In experiments on TaC (Fm-3m), the bulk modulus is 330 GPa. With PBEsol, we obtain for rock-salt tantalum monocarbide (Fm-3m) a bulk modulus of 346 GPa.

Calculations on D022 NbAl3 (I4/mmm) with PW91 (remark: doubtful: differences from other cells or methods may come from unequal k-meshes, smearings or other settings) yield a lowest optical phonon at the zone centre (negative if imaginary) of 161.6 cm⁻¹.

With r²SCAN, we obtain for orthorhombic Ba2LaCu2TlO7 (Pmm2) (+0.5% uniaxial strain along [001]) (remark: doubtful) a density of states within about 0.4 eV of the Fermi level of 0.134 states/eV per atom.

Calculations on HfZr2SiO8 (Amm2) with PBEsol (remark: doubtful) yield a hole mass (harmonic mean over directions) of 2.316 m_e.

Calculations on Pt8GeSi7 (Cm) (+1% biaxial strain in the (010) plane) with LAK yield a density of states within about 0.4 eV of the Fermi level of 0.247 states/eV per atom.

Calculations on hexagonal YGa2 (P6/mmm) with vdW-DF2 yield a density of states within about 0.2 eV of the Fermi level of 0.429 states/eV per atom and a mean Fermi velocity of 5.935 10⁵ m/s.

Calculations on cubic LuNiBi (F-43m) (on the lattice of LuNiSb) with PBEsol yield a bulk modulus of 127 GPa.

Calculations on HgMgSe2 (P3m1) (P3m1 order with 12% unlike pairs) with PBEsol yield an energy of formation of -0.70 eV/atom.

Calculations on trigonal ReMoS3Se (P3m1) (at 6 GPa) with PBE+D3(BJ) yield a volume of 16.3 Å³/atom.

With PBE, we obtain for orthorhombic ordered Zr9NiGe1.5Si0.5 (Pmmm) a lattice constant a of 5.436 Å, a lattice constant b of 5.454 Å and a lattice constant c of 16.28 Å.

With PBE, we obtain for shandite (Ni3Pb2S2) an energy of formation of -0.33 eV/atom.

Calculations on cubic potassium hexafluoromanganate (Fm-3m) (on the lattice of Rb2MnF6) with PBEsol (remark: doubtful) yield a mean electron mass of 9.26 m_e.

With PET-OMat-S (machine-learned potential), we obtain for Ta4InAlC2 (P-6m2) a bulk modulus of 178 GPa.

With rSCAN, we obtain for tetragonal Fe6CoPdNi2 (P4mm) (remark: doubtful: it includes the strain energy of another functional's geometry) an energy of formation of -0.05 eV/atom.

Calculations on NiCoB2 (P21/m) with PBEsol yield an energy of formation of -0.39 eV/atom.

With PBE, we obtain for Li2ZnNb2O7 (I4/mmm) (remark: doubtful) a hole mass (harmonic mean over directions) of 2.289 m_e.